Calculated properties

Q: What does HSE06 give for LiBiZr2O6 (R3) (remark: doubtful: it includes the strain energy of another functional's geometry)?
A: The ΔH_f is -2.7 eV/atom.

Task: estimate the HSE06 result for a (11-20)-oriented surface of Bi2UO6 (P-3m1, trigonal) (film thickness 5.8 Å).
Answer: computed band gap 3.2 eV

Task: estimate the HISS result for a (010)-oriented surface of SnPbSTe (Cm, monoclinic) (film thickness 6.4 Å).
Answer: conduction band minimum below the vacuum level 3.9 eV

Task: estimate the r2SCAN+D3(BJ) result for a 2D sheet of Hf3S2SeTe3.
Answer: conduction band minimum below the vacuum level 4.7 eV

Task: estimate the r2SCAN result for a (010)-oriented surface of Co2NbB2 (Cmc21, orthorhombic) (film thickness 9.5 Å).
Answer: work function 4.4 eV

Q: What does LDA give for InPt6Mg5 (Immm, orthorhombic)?
A: The computed band gap is 0.0 eV.

Q: What does HSE12s give for a (10-10)-oriented surface of Au5Ta (P-62m, hexagonal) (film thickness 17.1 Å)?
A: The work function is 5.2 eV.

Task: estimate the PBEsol+D3(BJ) result for a 2D sheet of Sn2S2SeTe (Pm, monoclinic) (1 monolayer) (remark: doubtful).
Answer: work function 5.7 eV

Q: What does r2SCAN give for OsHfP (P31m, trigonal)?
A: The lattice constant a is 6.384 Å and the unit cell dimension c is 3.825 Å.

Q: What does HSE03 give for the point defect Sb_{Si} (next to 4 Mo, 1 Si and 4 Ti) in Mo3Ti2Si4 (P21/c, monoclinic) (1 in every 16 substituted)?
A: The density of electronic states g(E) within roughly 0.4 eV on either side of the Fermi level is 0.545 states/eV per atom.

Task: estimate the LDA result for Ga2In2BAs5 (R3m, rhombohedral).
Answer: density of electronic states g(E) within roughly 0.2 eV on either side of the Fermi level 0.039 states/eV per atom

Q: What does MACE-MPA-0 (machine-learned potential) give for the point defect Sr_{W} in Al12W (Im-3, cubic) (1 in every 4 substituted)?
A: The substitutional energy is 3.9 eV.

Task: estimate the r2SCAN result for a (110)-oriented surface of InAu5Y4 (P4/mmm, tetragonal) (film thickness 10.0 Å).
Answer: avg. NN distance r_NN 2.955 Å, extent of the slab's atomic coordinates along the surface normal 7.734 Å and minimum interatomic distance 2.926 Å

Task: estimate the r2SCAN+SOC result for a (11-20)-oriented surface of AlCu2PtSc4 (R-3m, rhombohedral) (film thickness 11.5 Å) (remark: doubtful: it includes the strain energy of another functional's geometry).
Answer: γ_surf 1.4 J/m2

Q: What does r2SCAN+D3(BJ) give for a sheet of ZrTiSe2Te2 (P2/m) (3 layers)?
A: The cleavage energy is 0.4 J/m2.

Q: What does r2SCAN+SOC give for a (010)-oriented surface of Nb2Te3 (P21/m, monoclinic) (film thickness 7.2 Å)?
A: The density of electronic states g(E) within roughly 0.2 eV on either side of the Fermi level is 0.575 states/eV per atom.

Q: What does MACE-MPA-0 (machine-learned potential) give for a (110)-oriented surface of ZnTaTi2 (P4/mmm, tetragonal) (film thickness 6.8 Å) (remark: doubtful: the cells may differ in a second way, such as a distortion that only some of them made, so their differences needn't come from the stated change)?
A: The γ_surf is 1.8 J/m2.

Q: What does LDA give for ZnNaKSe2 (C2/c, monoclinic)?
A: The electron effective mass is 0.20 m_0.

Q: What does EV93 give for a (110)-oriented surface of Rh4Ir (I4/m, tetragonal) (film thickness 4.2 Å)?
A: The density of electronic states g(E) within roughly 0.2 eV on either side of the Fermi level is 2.244 states/eV per atom.

Task: estimate the HSE06 result for a (010)-oriented surface of In5Rh2Ba (Immm, orthorhombic) (film thickness 19.5 Å).
Answer: density of electronic states g(E) within roughly 0.2 eV on either side of the Fermi level 0.429 states/eV per atom

Q: What does HISS give for a (101)-oriented surface of AgTi2 (I4/mmm, tetragonal) (film thickness 14.1 Å) (remark: doubtful: it includes the strain energy of another functional's geometry)?
A: The γ_surf is 2.1 J/m2.

Task: estimate the PET-MAD-S 1.6 (machine-learned potential) result for GaIn2Sr4 (R-3m, rhombohedral).
Answer: V/N 37 Å³/atom

Task: estimate the DSH result for Pt2TiZrSi2 (P-4m2, tetragonal).
Answer: computed largest spacing between adjacent energy levels near the Fermi level 1.544 eV and computed electronic gap between occupied and empty levels 1.544 eV

Task: estimate the r2SCAN result for TiSi (C2/c, monoclinic).
Answer: lattice constant a 3.509 Å, b-axis lattice constant 9.357 Å, unit cell dimension c 3.594 Å, calculated density 4.275 g/cm3, avg. NN distance r_NN 2.464 Å and average distance d_avg from Ti to the 7 nearest atoms 2.624 Å
Measurements on TiSi (orthorhombic, Pnma) find a density of 4.34 g/cm³ (printed as specific gravity).

Task: estimate the HSE06 result for Cu8Au2Ge (C2/m, monoclinic).
Answer: computed band gap 0.0 eV

Task: estimate the optB88-vdW result for a (110)-oriented surface of Al2Ag2Co (I4mm, tetragonal) (film thickness 14.6 Å) (remark: doubtful: it includes the strain energy of another functional's geometry).
Answer: γ_surf 1.3 J/m2

Task: estimate the HSE06 result for a K atom occupying a Rb lattice site in Rb₂MnSe₂ (rubidium manganese selenide) (Ibam) (1 in 12) (remark: not the ground state).
Answer: lattice constant a 7.354 Å, b-axis lattice constant 13.76 Å, unit cell dimension c 6.693 Å, average distance from the impurity site to the 10 nearest atoms 3.672 Å and volumetric strain based on volume per atom -0.679 %

Q: What does PBEsol give for a (100)-oriented surface of ZrSbSe (Immm, orthorhombic) (film thickness 9.4 Å)?
A: The computed band gap is 0.0 eV.

Task: estimate the PBEsol result for a (101)-oriented surface of Pt3Fe2Mo (P4/mmm, tetragonal) (film thickness 10.5 Å).
Answer: density of electronic states g(E) within roughly 0.2 eV on either side of the Fermi level 0.949 states/eV per atom, spin polarisation in the vicinity of the Fermi level -33.52 % and largest on-site spin moment 3.070 Bohr magnetons

Task: estimate the MACE-MPA-0 (machine-learned potential) result for the (101) surface of La5Ag4Cu (P4/mmm) (7.2 Å film).
Answer: γ_surf 0.8 J/m2

Q: What does r2SCAN give for a (100)-oriented surface of Al2Pt2Ba (P4/nmm, tetragonal) (film thickness 8.9 Å)?
A: The γ_surf is 0.9 J/m2.

Q: What does PBEsol give for the point defect Li_{Na} in Ta2NaKO6 (Fm-3m, cubic) (1 in every 4 substituted)?
A: The substitutional energy is 0.0 eV.